Computed values

r2SCAN+rVV10 run on Pr2SeS2 in Pnma (remark: 4f moments left out) finished: magnetic moment = 0.00 μB/atom
r2SCAN+U run on cubic Ba8Cu6I2O15 in Fm-3m, No. 225 finished: magnetic moment = 0.00 μB/atom